At the HSE06 level, orthorhombic SnSe (space group Pnma) shows a computed least direct gap of 1.30 eV. Experimentally, it has a smallest direct gap of 1.3 eV (bulk).